compound, symmetry, theory, remark, result
IrNi2InB, P4/mmm, DFT-LDA, -, density of states within about 0.4 eV of the Fermi level 0.455 states/eV per atom
ordered Fe2As0.5P0.5, No. 74, HSE06 hybrid DFT, not the ground state; doubtful: it relaxed to a cell whose proportions differ from the given one's by over 8%, density of states within about 0.4 eV of the Fermi level 0.290 states/eV per atom; spin polarisation near the Fermi level -11.70 %; largest spin moment on one atom 3.388 μB
L10 PtV, -, TM, -, density of states within about 0.4 eV of the Fermi level 0.799 states/eV per atom
Ge2IrMnY, No. 22, HSE06 hybrid DFT, -, density of states within about 0.4 eV of the Fermi level 0.348 states/eV per atom; spin polarisation near the Fermi level 36.62 %; largest spin moment on one atom 4.004 μB
PdPt5Sn2, No. 139, DFT (PBEsol), -, density of states within about 0.4 eV of the Fermi level 0.332 states/eV per atom; shear modulus (Hill average) 72.46 GPa; Young's modulus (Hill average) 196.1 GPa; highest zone-centre vibration of the computed cell 195.9 cm⁻¹; energy of mixing from Pt3Sn and Pd3Sn in the Pm-3m structure -13.06 meV/atom; Poisson's ratio (Hill average) 0.353
MoAlSb, I4mm, DFT-LDA, -, density of states within about 0.4 eV of the Fermi level 0.185 states/eV per atom
Nb5Ge, P2/m, r2SCAN meta-GGA, -, density of states within about 0.4 eV of the Fermi level 0.793 states/eV per atom
Au2GaPd, No. 69, r2SCAN meta-GGA, -, density of states within about 0.4 eV of the Fermi level 0.299 states/eV per atom